Computed values

- GdHg₂Sn in P4/mmm: r2SCAN shear modulus 29 GPa, Young's modulus 75 GPa
- lead zirconate titanate 50/50 in P4mm, Br in an interstitial position: r2SCAN (remark: with one O atom pushed out of its site, for that concentration alone, with the framework broken) binding energy of one added Br atom -3.95 eV
- ZrIrBe in Pmma: r2SCAN formation energy -0.80 eV/atom
- AgMnF4 in P21/c: r2SCAN formation energy -2.33 eV/atom
- Ti3RhN in Cmcm: r2SCAN volume 13.4 Å³/atom
- Gd₃HgC in Pm3̄m: r2SCAN magnetic moment 4.49 μB/atom
- Mn₂Co₃Ga in Cmmm: r2SCAN energy of the cheapest swap of two unlike atoms -0.12 eV
- yttrium orthochromite in Pnma: r²SCAN+U+rVV10 volume 10.9 Å³/atom